DyCoGa5 (P4/mmm, #123) by r2SCAN meta-GGA => elastic shear modulus 63 GPa, E 156 GPa
MgIn2Te2Se2 (C2, #5) by r2SCAN meta-GGA => magnetization M 0.0 Bohr magnetons per atom
orthorhombic PtSi by the RPA on the bulk modulus (on r2SCAN's orbitals) => B_RPA 194 GPa
CaZn2N2 (P-3m1, #164) by r2SCAN meta-GGA => theoretical density 5.38 g/cm^3, energy relative to competing phases -83 meV atom⁻¹
Li2CdGeS4 (I-4, #82) by r2SCAN meta-GGA => theoretical density 3.16 g/cm^3, energy relative to competing phases 10 meV atom⁻¹, E_coh 3.48 eV/atom
GaGeAs (Imm2, #44) by r2SCAN+rVV10 => E_f -0.2 eV/atom
Fe5Al8 (I-43m) by r2SCAN meta-GGA => elastic shear modulus 55 GPa, E 145 GPa
Mg3Ni3MnO8(0001) slab (R-3m, #166) by r2SCAN+U => surface energy γ 2.2 J m-2